Simulation summary

solid Al(iPr-guan)2(NMe2), molecular solid, C2/c, 2 f.u. per primitive cell
functional: rev-vdW-DF2
average Al–N bond length: 1.967 angstrom
smallest intermolecular C–H separation: 2.85 angstrom
minimum intermolecular H–H distance: 2.29 angstrom
minimum intermolecular C–C distance: 3.61 angstrom

solid Al(C7H13N2)(Me)2 (C7H13N2 has SMILES CN=C(C)C=C(C)[N-]C), molecular crystal, space group Pmmn, 2 formula units per primitive cell
functional: rev-vdW-DF2
average Al–N bond length: 1.916 angstrom
average Al–C bond length: 1.983 angstrom
minimum intermolecular H–H distance: 2.21 angstrom
smallest intermolecular N–H separation: 2.81 angstrom
minimum intermolecular C–C distance: 3.56 angstrom

solid Al2(NHtBu)2(NMe2)4, molecular solid, P21/c, 2 f.u. per primitive cell
functional: rev-vdW-DF2
average Al–N bond length: 1.894 angstrom
minimum intermolecular H–H distance: 2.06 angstrom
smallest intermolecular C–H separation: 2.81 angstrom
minimum intermolecular C–C distance: 3.65 angstrom

solid Al(C14H22N5)(Me)2 (C14H22N5 has SMILES Cc1cc(C)n(CC[N-]CCn2nc(C)cc2C)n1), molecular solid, P21/c, 4 f.u. per primitive cell
functional: rev-vdW-DF2
average Al–N bond length: 1.930 angstrom
average Al–C bond length: 1.988 angstrom
smallest intermolecular N–H separation: 2.45 angstrom
smallest intermolecular C–H separation: 2.71 angstrom
minimum intermolecular H–H distance: 2.19 angstrom